the gas-phase dissociative electron attachment e⁻ + ZrCl2(NMe2) → ZrCl2 + NMe2⁻ by ωB97M-V//ωB97X-D3(BJ) (remark: not checked against measurements) -> thermochemical onset at 0 K 3.63 eV
amorphous SiO2 with 4.1 OH sites per square nanometer on which Ru(PhEt)(Et-chd) has chemisorbed by Ru-O bond formation and H transfer from surface O-H to the Et-chd ligand, reaction Ru(PhEt)(Et-chd·H)* + H2 → RuH(PhEt)* + Et-chd·H2, cell footprint 1.45 nm², gas pressure set to 10 Pa by transition-state theory on HSE06-D3(BJ)//r²SCAN+rVV10 (remark: not checked against measurements; a higher saddle may lie on the way; a lower path may exist; one patch of a glass that a learned potential made; the precursor's own reaction is doubtful; the slab has a lower form) -> Arrhenius activation energy of the surface reaction starting from the adsorbed state at 250 °C 0.56 eV, log10 of the rate constant from the adsorbed state in s⁻¹ at 250 °C 6.2, common logarithm of the rate coefficient for the reverse process (per second) at 250 °C 2.5, log10 of the reactive sticking coefficient at 250 °C -6.9
cubic strontium titanate [Pm-3m, cubic], As at the Ti position, dopant-favourable growth limit, (Δμ_As, Δμ_Ti) = (0, -5.67) eV with respect to the elements by r²SCAN with HSE06 band edges (remark: not checked against measurements) -> E_form at the VBM (q = +1) -1.71 eV, formation energy with the Fermi level at midgap -0.04 eV
the reaction RuH2(PF3)4(g) → Ru(s) + 4 PF3(g) + H2(g) by r²SCAN+rVV10//rev-vdW-DF2 (remark: this method missed its lab check, putting depositions too far uphill) -> reaction energy (electronic) 3.19 eV, ΔG at 200 °C with each gas at 1 bar 0.02 eV, ΔG at 300 °C with each gas at 1 bar -0.58 eV, ΔG at 400 °C with each gas at 1 bar -1.17 eV
Cu2O(100) with a bridging OH density of 5.6 nm⁻², as a model of the native oxide on Cu, HfCl4 adsorbed on a full inhibitor layer of aniline (bound by aniline + OH* → C6H6N* + H2O; 4.2 per nm²), less one molecule per cell,, in-plane cell area 1.43 nm² by rev-vdW-DF2//r²SCAN+rVV10 (remark: not checked against measurements) -> non-dissociative adsorption energy (negative if bound) -0.96 eV
gaseous RuCl4 by PW6B95-D3(BJ)//ωB97X-D3(BJ) (remark: a ground state's spin is unsure) -> energy of the quintet relative to the singlet 20.9 kJ/mol, triplet energy relative to the singlet state 28.4 kJ/mol
transformation of Ge(OH)3(NHGe(OH)3) into Ge(OH)3(OOH) and Ge(OH)3(NH2) by reaction with H2O2 under aqueous conditions, 1 M in pure H2O, no dissociation, no explicit solvent waters by ωB97M-V/C-PCM//B3LYP-D4 (remark: checked against only a few measurements) -> Gibbs free energy of reaction at 25 °C -2.6 kJ/mol
gas-phase reaction Hf(OEt)4 + NH3 → Hf(NH2)(OEt)3 + EtOH by CCSD(T)//PBE0-D3(BJ) (remark: not checked against measurements; the saddle lies below the separated products; the barrier from the reactants' complex may be much higher) -> single-step enthalpy barrier at 298 K from separated reactants 40.5 kJ/mol
Mo(100) with one Mo atom 4.6 Å below the surface replaced by Zn by RPBE on rescaled rev-vdW-DF2 geometries (remark: the same calculation in rev-vdW-DF2 missed its lab check on pure metals) -> Zn_Mo defect formation energy with chemical potentials from solid Zn and solid Mo 0.89 eV
cobalt disilicide (CoSi2) [Fm-3m, cubic], Ru diffusing by the vacancy mechanism, substitutional on the Co site, paired with a Co vacancy, chemical potentials limited by the elemental phases or spontaneous vacancy formation, competing compounds neglected by r2SCAN (remark: this method missed its lab check; an upper bound; diffusion in real samples may be far faster) -> Ea for diffusion, equilibrium cv, Co-rich 4.20 eV, Ea for diffusion, equilibrium cv, Si-rich 2.97 eV
the aqueous cleavage of the Ge-H bond of GeH(SiH3)(OH)-H (a cluster model of SiGe) by OH⁻, 3 further explicit waters, etchant at 1 mol/L, associative path by LC-ωPBE-D3(BJ)/SMD//B3LYP-D4 (remark: this method missed its lab check; the change with temperature is unreliable; rough, as its top isn't a saddle; ωB97M-V's barriers for Ge and SiGe are far above those from measured etch rates) -> log10 of the per-bond transition state theory rate in s⁻¹ at 80 °C in 1 M etchant -4.8
ordered Hf0.5Zr0.5O2 [Cmmm, orthorhombic], Si at the O position, Wyckoff site 4g with 1 Hf and 2 Zr neighbors at an average distance of 2.10 Å by HSE06 (remark: the host's gap may be too narrow) -> E(0/+4) - E_VBM 4.20 eV, E_CBM - E(0/+4) 1.12 eV, E(−2/0) - E_VBM 4.33 eV, E_CBM - E(−2/0) 0.99 eV
gaseous BS⁺, triplet, cation of: boron monosulfide by PBE0-D3(BJ)//ωB97X-D3(BJ) (remark: the singlet is spin-contaminated, so the true gap is probably about twice this) -> singlet–triplet electronic energy gap (ES − ET) 0.11 eV
Ge substituting for S in free-standing monolayer 1T-SnS2 by HSE06 (remark: the same atoms are lower as another defect; not checked against measurements) -> formation energy when neutral (from diamond-structure Ge and α-S) 3.00 eV
amorphous HfO2 with 6.7 OH per 100 Å² of surface, reaction O-H* + Hf(OtBu)4 → O-Hf(OtBu)3* + tBuOH (Hf(OtBu)4 = tetrakis(tert-butoxo)hafnium) at a full inhibitor layer of ethanol (bound by EtOH + OH* → C2H5O* + H2O; 5.9 per nm²), in-plane cell area 1.19 nm² by HSE06-D3(BJ)//r²SCAN+rVV10 (remark: not checked against measurements; a lower path may exist; from a constrained structure, not a true saddle; one patch of a glass that a learned potential made) -> ΔETS (vs. separated reactants) 4.72 eV, TS energy on the inhibited surface relative to that on the uninhibited surface, each at its best site 6.85 eV
wurtzite AlN:Mg,Zr (25 cation% Mg, 25 cation% Zr, substituted as whole cation columns along c), unstrained Al24Mg12Zr12N48 supercell by r2SCAN (remark: the same calculation in r2SCAN+rVV10 missed its lab check) -> in-plane optical dielectric constant (perpendicular to c) 5.11, ion-clamped dielectric constant parallel to c 5.39
Al-doped polar orthorhombic (Pca2_1) Hf0.5Zr0.5O2 with Al on 6.25% of cation sites, compensating vacancies on 1.56% and uncompensated vacancies on 3.12% of the O sites, zero external stress, single Hf15Zr15Al2O61 SQS cell, concerted ferroelectric switching by O migration across the cation layers via Pbcm by r²SCAN+rVV10 -> mean anion displacement relative to the cations 0.754 angstrom, path-averaged effective charge of an anion -2.03 e
Sn in place of one Al atom in the top plane of the Al-terminated γ-TiAl(110) surface, indices of the four-atom cell by RPBE on rescaled rev-vdW-DF2 geometries (remark: the same calculation in rev-vdW-DF2 missed its lab check on pure metals) -> Sn-for-Al substitution energy vs. α-Sn(s) and Al(s) -0.43 eV, segregation energy relative to the equivalent site 5.5 Å below the surface (negative if this site is favored) -0.84 eV
Ru monomer on Cu(100) with a quarter of the first-layer atoms replaced by Mg by PBEsol (remark: not checked against measurements; the adatom is metastable, as it's lower once it enters or rearranges the surface; the added element's arrangement is assumed) -> Ed (hopping, easiest direction) 0.931 eV, energy barrier for the exchange mechanism with a surface atom 0.111 eV
amorphous oxide of In and Ga in the atomic ratio 3:1, Ga atom (neighbours O at 1.86, 1.92, 1.94, 1.98 and 2.04 Å; nearest metal In at 3.07 Å; 2.44 Å from the defect) at interstitial H (charge +1; as a hydroxyl; nearest metals Ga at 2.4 Å, In at 2.5 Å, Ga at 2.5 Å, In at 2.5 Å and In at 2.6 Å) by LAK on r²SCAN geometries (remark: such values missed their lab check; a learned potential made the glass; the structure isn't a minimum in HSE06) -> ⁷¹Ga quadrupole coupling C_Q (eQV_zz/h) 20.1 MHz, quadrupolar asymmetry parameter ηQ 0.84
H at an interstitial site in amorphous In-Ga oxide (In:Ga = 2:1 at. ratio), 180-atom supercell, sample 2, EF at the CBM, referenced to ½H2 by HISS (remark: a learned potential made the glass; not checked against measurements) -> E_form (q = +1, most stable site) -0.69 eV, formation energy at the most stable site in charge state -1 (hydride only at charge -1) 0.64 eV
H interstitial in amorphous In-Ga-Zn-O (In:Ga:Zn = 2:1:1), independent structural model 5 with 171 atoms by HSE06 + transition-state theory with r²SCAN prefactors (remark: a learned potential made the glass; the activation energy is too high, to judge by measurements) -> Ea of defect diffusion in charge state +1, 100–400 °C 1.57 eV, log10 D0 (cm²/s), q = +1, 100–400 °C -1.2
the reaction Al(CH2CHCH2)I2* → Al(CH2CHCH2)I* + I* on Al/Ir-terminated IrAl(110) by r²SCAN+rVV10//rev-vdW-DF2 (remark: the same calculation in rev-vdW-DF2 missed its lab check) -> energy barrier for the surface reaction from the adsorbed initial state 0.19 eV, transition-state energy referenced to the vapour-phase reactant -3.99 eV
AlN(10-10), starting from the clean surface, with 3.2 N per nm² each exchanged for 3 Cl, 0.93 nm² slab cell by HSE06//r²SCAN+rVV10 -> valence band maximum of the slab's upper half relative to vacuum -8.22 eV, vacuum-referenced CBM projected on the upper half of the slab -2.78 eV
β-silicon nitride [P6_3/m, hexagonal], O at an interstitial site next to C at the Si position, charge -1, spin 1/2, about C1 symmetry, nucleus: N with 3 Si at 1.74 Å, 2.77 Å from the atom with the most spin by HSE06 (remark: this charge is never the stable one) -> ¹⁴N Fermi contact hyperfine constant 4.45 MHz, ¹⁴N dipolar HFCC A_dip (A∥ = A_iso + 2A_dip) 3.08 MHz, ¹⁴N quadrupole coupling constant e²qQ/h -2.07 MHz, electric field gradient asymmetry parameter 0.12, spin-up minus spin-down electron count in the atom's Voronoi cell 0.051 electrons, s-orbital spin population in the atom's PAW sphere 0.002 electrons
ZrCl4 on bare, buckled-dimer Si0.5Ge0.5(100) with p(2×2) periodicity, molecular adsorbate, areal density 0.82 nm⁻² by r²SCAN+rVV10 (remark: one random arrangement of the alloy) -> deformation energy of the surface 0.52 eV, distortion energy of the adsorbate, E_dist,ads 1.68 eV, adsorbate-surface interaction energy E_int at the adsorbed geometry -3.81 eV, nonlocal correlation contribution to the adsorption energy (dispersion) -0.42 eV, adsorption ΔZPE 0.02 eV, highest harmonic ν̃ of the adsorbate 384 cm-1
nickel disilicide (NiSi2) [Fm-3m, cubic], Ag at the Ni position by RPBE (remark: not checked against measurements) -> relaxation volume ΔV_rel 15.8 Å³, dE_f/dε for biaxial strain in the (001) plane, tension positive -79 meV/%, strain coefficient of the formation energy for uniaxial stress along [100], tension positive -23 meV/%
gas-phase dissociative electron attachment e⁻ + InCl2(StBu) → InCl(StBu) + Cl⁻ by r²SCAN-D4//ωB97X-D3(BJ) (remark: not checked against measurements) -> thermochemical onset at 0 K 0.19 eV
Pca2_1 ZrO2 (011) slab in vacuum (8 cation layers), polar axis [001], 38 Å² surface cell with 1 × (N substituted for O on the P+ surface, H⁺ adsorbed on the P− surface) by HSE06 on r²SCAN+rVV10 geometries (remark: not checked against measurements; rough, as the bare film leaves this phase) -> E(modified film + released H2O) − E(bare film + consumed NH3), per pair of charges added to the faces 2.416 eV
polar orthorhombic (Pca21) Hf0.5Zr0.5O2, Hf16Zr16O64 SQS (one configuration), (011) film, in-plane strain -3% biaxial, single domain, long axis labelled 1, polarization axis labelled 3 with its sense taken from the fluorite parent by r2SCAN (remark: not checked against measurements) -> elastic constant C44 86 GPa, elastic constant C55 101 GPa, elastic constant C66 145 GPa
Mo(C6H6) adsorbed on the Si-terminated (10-11) surface of hexagonal MoSi2 by rev-vdW-DF2 (remark: this method missed its lab check) -> formation energy w.r.t. Mo(s) + CH4(g) + H2(g) 4.99 eV
gaseous SeCl by PBE0-D3(BJ) -> d(Se-Cl), centre to ligand 2.117 angstrom, intrinsic atomic orbital partial charge on the central selenium 0.13 e, net Bader charge on the Se center 0.30 e